DFT results

| formula | case | theory | remark | result |
|---|---|---|---|---|
| Co_5 cluster on the bare buckled-dimer Si(100) surface in its p(2×2) cell | lowest total energy among the structures sampled, no cluster-surface reaction | r²SCAN+rVV10 | this method missed its lab check; an atom lies within the surface; the intact adatom is only metastable; rests on an intact structure that is metastable against reacting with the surface | binding energy per atom against isolated adatoms (positive if bound) 0.45 eV |
| Cu_2 cluster on the bare buckled-dimer Ge(100) surface in its p(2×2) cell | lowest total energy among the structures sampled, no cluster-surface reaction | HSE06+D3(BJ)//r²SCAN+rVV10 | the same calculation in r2SCAN+rVV10 missed its lab check; an atom lies within the surface; the lowest form lies wholly beneath the top layer | binding energy per atom against isolated adatoms (positive if bound) 0.15 eV; energy to detach one atom as an isolated adatom 0.30 eV |
| a 6-atom Fe cluster on TiN(111), with a full layer of NH in the places of the next N | lowest form found, unreacted with the surface | RPBE | the same calculation in r2SCAN+rVV10 missed its lab check; rests on an intact structure that is metastable against reacting with the surface; an idealized termination | binding energy per atom against isolated adatoms (positive if bound) 0.22 eV; energy to detach one atom as an isolated adatom 0.73 eV; energy per atom relative to the bulk metal 1.73 eV; binding energy per atom against free atoms (positive if bound) 2.54 eV |
| Mg_2 on clean Ta-terminated θ-TaN(0001) | lowest total energy among the structures sampled, no cluster-surface reaction | RPBE | the same calculation in r2SCAN+rVV10 missed its lab check | binding energy per atom against isolated adatoms (positive if bound) -0.06 eV; energy to detach one atom as an isolated adatom -0.13 eV; energy per atom relative to the bulk metal -0.54 eV; binding energy per atom against free atoms (positive if bound) 1.87 eV |
| adsorbed Sb6 cluster on the basal plane of monolayer 1T-HfS2 | lowest total energy among the structures sampled, no cluster-surface reaction | HSE06+D3(BJ)//r²SCAN+rVV10 | the same calculation in r2SCAN+rVV10 missed its lab check | binding energy per atom against isolated adatoms (positive if bound) 1.77 eV; binding energy per atom against free atoms (positive if bound) 2.51 eV; energy to split into adsorbed clusters of 4 and 2 atoms 1.51 eV |
| Al5 cluster adsorbed on clean GaN(10-10) | lowest total energy among the structures sampled, no cluster-surface reaction | r²SCAN+rVV10 | this method missed its lab check; the intact adatom is only metastable | binding energy per atom against isolated adatoms (positive if bound) 0.65 eV |
| cluster of 2 ruthenium atoms on a (0001)-oriented 4H-SiC substrate passivated with one H per uppermost Si atom | most stable isomer identified, with any surface reaction | rev-vdW-DF2 | the same calculation in r2SCAN+rVV10 missed its lab check; it reacts with the surface, and a lower structure may well be missing | binding energy per atom against isolated adatoms (positive if bound) 0.53 eV |
| cluster of 6 aluminum atoms on the otherwise adsorbate-free (110) face of rutile TiO2 | lowest total energy among the structures sampled, no cluster-surface reaction | r²SCAN+rVV10 | this method missed its lab check; an atom lies within the surface; a much lower form counts as reacted only by a slightly stretched bond; includes the cost of raising sunken adatoms to the surface; the intact adatom is only metastable; rests on an intact structure that is metastable against reacting with the surface; depends on the slab's thickness | binding energy per atom against isolated adatoms (positive if bound) -1.16 eV |